LaCuSe2 [P21/c], holes by HSE06 with spin–orbit coupling → S (600 K, doping 1e+18 cm⁻³) 506 μV/K, S (600 K, doping 1e+19 cm⁻³) 312 μV/K, S (600 K, doping 1e+20 cm⁻³) 150 μV/K, S (600 K, doping 1e+21 cm⁻³) 70 μV/K
monoclinic H$_4$NaO$_8$PS [P2$_1$], n-type carriers by r2SCAN with spin–orbit coupling → S (600 K, doping 1e+18 cm⁻³) -502 μV/K, S (600 K, doping 1e+19 cm⁻³) -306 μV/K, S (600 K, doping 1e+20 cm⁻³) -130 μV/K
Sr3Sc4O9 [R3], holes by HSE06 with spin–orbit coupling (remark: The holes are so heavy that they may hop rather than move in bands, which the calculation assumes) → S (600 K, doping 1e+18 cm⁻³) 840 μV/K, S (600 K, doping 1e+19 cm⁻³) 642 μV/K, S (600 K, doping 1e+20 cm⁻³) 444 μV/K, S (600 K, doping 1e+21 cm⁻³) 248 μV/K
SnO [Pmn21], electrons by HSE06 with spin–orbit coupling → S (600 K, doping 1e+18 cm⁻³) -494 μV/K, S (600 K, doping 1e+19 cm⁻³) -301 μV/K, S (600 K, doping 1e+20 cm⁻³) -149 μV/K, S (600 K, doping 1e+21 cm⁻³) -74 μV/K